DFT results

PET-MAD-S 1.6 (machine-learned potential) predicts that ordered Sr0.5Ca0.5BiO3 [R3] (-0.75% biaxial strain in the (10-10) plane) has an energy relative to the unstrained cell of 0.802 meV/atom and a mean in-plane stress, positive in tension of -1.118 GPa.

r²SCAN gives ordered Mg0.25Zn0.75S0.5Te0.5 [C2] (+0.8% uniaxial strain along [100]) an energy relative to the unstrained cell of 0.281 meV/atom and a uniaxial stress, positive in tension of 0.458 GPa.

GGA-PBEsol gives cubic barium disilicide (+1.2% biaxial strain in the (001) plane) an energy relative to the unstrained cell of 1.980 meV/atom and a mean in-plane stress, positive in tension of 1.092 GPa.

MACE-MPA-0 (machine-learned potential) gives Lu3ScB8 [P6/mmm] (+2% biaxial strain in the (11-20) plane, other dimensions held) an energy relative to the unstrained cell of 12.65 meV/atom and a mean in-plane stress, positive in tension of 8.840 GPa.

MACE-MPA-0+D3(BJ) (machine-learned potential) gives InSiTe3 [P-31m] (+2.4% biaxial strain in the (0001) plane, other dimensions held) an energy relative to the unstrained cell of 11.08 meV/atom and a mean in-plane stress, positive in tension of 2.303 GPa.

PET-OMat-S+D3(BJ) (machine-learned potential) predicts that VBiO5 [C2/c] (+1.5% biaxial strain in the (001) plane) has an energy relative to the unstrained cell of 1.606 meV/atom and a mean in-plane stress, positive in tension of 1.026 GPa.

GGA-PBEsol predicts that GaGeO3 [P-31m] (-2.4% uniaxial strain along [11-20]) has an energy relative to the unstrained cell of 4.762 meV/atom and a uniaxial stress, positive in tension of -5.004 GPa.

LAK gives GeSi10C [P3m1] (-3% biaxial strain in the (0001) plane, other dimensions held) an energy relative to the unstrained cell of 28.06 meV/atom and a mean in-plane stress, positive in tension of -8.332 GPa.

GGA-PBEsol gives strontium dialuminate [C2/c] (+2% uniaxial strain along [010]) an energy relative to the unstrained cell of 2.535 meV/atom and a uniaxial stress, positive in tension of 3.152 GPa.

SevenNet-0 (machine-learned potential) predicts that gamma-nickel(II) orthosilicate (+1.6% biaxial strain in the (110) plane, other dimensions held) has an energy relative to the unstrained cell of 6.144 meV/atom and a mean in-plane stress, positive in tension of 6.229 GPa.

Stillinger-Weber (force field) gives ZnCdSSe [Cm] (+0.5% biaxial strain in the (001) plane) an energy relative to the unstrained cell of 0.459 meV/atom and a mean in-plane stress, positive in tension of 0.602 GPa.

GGA-PBEsol predicts that tetragonal platinum monosulfide (-1% uniaxial strain along [100]) has an energy relative to the unstrained cell of 1.013 meV/atom and a uniaxial stress, positive in tension of -1.523 GPa.

GFN1-xTB (tight binding) gives monoclinic gallia (+2% uniaxial strain along [010]) an energy relative to the unstrained cell of 1.991 meV/atom and a uniaxial stress, positive in tension of 2.845 GPa.

r²SCAN predicts that Tl2PdF6 [Fm-3m] (-2.25% uniaxial strain along [110], other dimensions held) has an energy relative to the unstrained cell of 0.976 meV/atom and a uniaxial stress, positive in tension of -0.832 GPa.

LDA gives gamma-silicon nitride (+0.8% uniaxial strain along [001]) an energy relative to the unstrained cell of 0.655 meV/atom and a uniaxial stress, positive in tension of 3.583 GPa.

rVV10 gives rhombohedral Bi2Te3 [R-3m] (-3% uniaxial strain along [11-20]) an energy relative to the unstrained cell of 4.710 meV/atom and a uniaxial stress, positive in tension of -1.404 GPa.

SevenNet-0 (machine-learned potential) predicts that monoclinic CaGe2O5 (-1% biaxial strain in the (001) plane) has an energy relative to the unstrained cell of 1.726 meV/atom and a mean in-plane stress, positive in tension of -2.367 GPa.

LDA gives ordered BeZn0.5Hg0.5S2 [P-42m] (-1% biaxial strain in the (001) plane) an energy relative to the unstrained cell of 1.289 meV/atom and a mean in-plane stress, positive in tension of -1.095 GPa.

SCAN+rVV10 predicts that SiSn [Imm2] (-1.5% uniaxial strain along [001]) has an energy relative to the unstrained cell of 1.421 meV/atom and a uniaxial stress, positive in tension of -1.079 GPa.

GGA-PBEsol gives ordered Ga0.25Al0.75As0.25Sb0.75 [R3m] (-3% uniaxial strain along [1-100]) an energy relative to the unstrained cell of 6.502 meV/atom and a uniaxial stress, positive in tension of -2.498 GPa.

MACE-MPA-0 (machine-learned potential) predicts that NiAs-type MgTe [P63/mmc] (-1.5% biaxial strain in the (11-20) plane) has an energy relative to the unstrained cell of 3.530 meV/atom and a mean in-plane stress, positive in tension of -1.436 GPa.

r²SCAN+rVV10 predicts that PdTeO3 [P2_1/m] (-1% biaxial strain in the (001) plane) has an energy relative to the unstrained cell of 0.504 meV/atom and a mean in-plane stress, positive in tension of -0.534 GPa.

r²SCAN predicts that TiGeO4 [I-4m2] (-2% biaxial strain in the (001) plane) has an energy relative to the unstrained cell of 9.312 meV/atom and a mean in-plane stress, positive in tension of -6.755 GPa.

r²SCAN+D3(BJ) predicts that ordered Cs0.5Rb0.5NaTiO3 [Amm2] (+1.2% uniaxial strain along [100]) has an energy relative to the unstrained cell of 1.427 meV/atom and a uniaxial stress, positive in tension of 2.522 GPa.

r²SCAN predicts that Cs2GeF2Cl4 [I4/mmm] (+3% biaxial strain in the (001) plane) has an energy relative to the unstrained cell of 2.125 meV/atom and a mean in-plane stress, positive in tension of 0.370 GPa.

r²SCAN+D3(BJ)-ATM predicts that gahnite (zinc aluminate) (-3% biaxial strain in the (110) plane) has an energy relative to the unstrained cell of 23.22 meV/atom and a mean in-plane stress, positive in tension of -13.48 GPa.

GGA-PBEsol gives Ga2AlN2P [Imm2] (+1.5% biaxial strain in the (100) plane) an energy relative to the unstrained cell of 5.807 meV/atom and a mean in-plane stress, positive in tension of 4.575 GPa.

GGA-PBEsol gives ordered Cd0.6Hg0.4S0.8Te0.2 [Imm2] (-3% biaxial strain in the (100) plane) (remark: doubtful: it relaxed to a cell whose proportions differ from the given one's by over 8%) an energy relative to the unstrained cell of 11.87 meV/atom and a mean in-plane stress, positive in tension of -2.369 GPa.

PET-OMAD-S+D3(BJ) (machine-learned potential) predicts that ScLuTe2BrCl [Pmm2] (-3% biaxial strain in the (001) plane) has an energy relative to the unstrained cell of 16.98 meV/atom and a mean in-plane stress, positive in tension of -3.370 GPa.

N12 gives In5AlAs3Bi3 [P3m1] (-3% uniaxial strain along [11-20]) an energy relative to the unstrained cell of 3.723 meV/atom and a uniaxial stress, positive in tension of -1.119 GPa.

GFN1-xTB (tight binding) gives fcc platinum (-0.5% biaxial strain in the (110) plane) an energy relative to the unstrained cell of -0.563 meV/atom and a mean in-plane stress, positive in tension of 0.792 GPa.

r²SCAN predicts that Ag2Sc2S3Se [C2] (-1% biaxial strain in the (001) plane) has an energy relative to the unstrained cell of 0.688 meV/atom and a mean in-plane stress, positive in tension of -0.433 GPa.